Calculated properties

1. cubic ScN: r2SCAN + spin-orbit coupling (remark: The undoped crystal's own electrons and holes change the coefficient by 10 μV/K or more up to 10¹⁹ per cm³ at 600 K and up to 10²⁰ at 900 K, and the second set's often at heavier doping and lower temperature too. Those values, of which some even have their sign reversed, hang on the gap, and on giving electrons and holes the same relaxation time. r2SCAN usually makes a gap too narrow. HSE06 gives these bands a gap of 0.91 eV) undoped Seebeck coefficient at 300 K -207 μV K⁻¹, undoped Seebeck coefficient at 600 K -113 μV K⁻¹, undoped Seebeck coefficient at 900 K -84 μV K⁻¹
2. trigonal Tl$_2$TcF$_6$ in P$\bar{3}$m1: r²SCAN phonon free energy F$_{ph}$(50 K) 39 meV atom⁻¹, phonon free energy F$_{ph}$(100 K) 33 meV atom⁻¹, phonon free energy F$_{ph}$(200 K) 9 meV atom⁻¹, phonon free energy F$_{ph}$(298 K) -23 meV atom⁻¹, phonon free energy F$_{ph}$(600 K) -164 meV atom⁻¹, phonon free energy F$_{ph}$(1000 K) -409 meV atom⁻¹
3. orthorhombic SrGd$_2$O$_4$ in Pnma: GGA-PBEsol frequency of the strongest IR mode 232 cm^-1, I$_{IR}$ of the strongest band 1809 km/mol, IR intensity summed over all modes 5809 km/mol, highest longitudinal-optic (LO) polar mode frequency 595 cm^-1
4. rhombohedral Ni$_2$GaSbO$_6$ in R3, temperature: 300 K: r2SCAN+U lattice contribution to the thermal conductivity parallel to a 13 W/(m·K), lattice thermal conductivity along the b axis 13 W/(m·K), LTC along the c-axis 14 W/(m·K)
5. tetragonal Nb$_2$Te in P4/nmm: r²SCAN superconducting energy gap 1.6 meV, relative width of the superconducting gap distribution 53 %, London penetration depth λ$_L$ 120 nm, coherence length 14 nm, electronic heat capacity coefficient renormalised by electron-phonon coupling 14 mJ/(K² mol of formula units), sum of the spin-up and spin-down DOS at the Fermi energy 0.93 per eV per atom
6. Sr3FeRhO6 in R-3c: r2SCAN+U u$_{rms}$,∥c(O, 298 K) 0.080 Å, u$_{rms}$ of O perpendicular to c at 298 K 0.082 Å
7. orthorhombic V$_3$Cu in Cmmm: r²SCAN electron-phonon coupling strength 0.63, Σλ_ν/λ for the three lowest phonon branches (ν = 1–3) 35 %, superconducting T$_c$ 4.3 K, T$_c$ (anisotropic) 4.7 K, superconducting transition temperature from the McMillan formula 4.7 K, Allen–Dynes T$_c$ 4.8 K
8. trigonal TbH$_3$: HSE intrinsic Seebeck coefficient at 300 K with DOS scattering 154 μV K⁻¹, intrinsic Seebeck coefficient at 600 K with DOS scattering 95 μV K⁻¹, intrinsic Seebeck coefficient at 900 K with DOS scattering 74 μV K⁻¹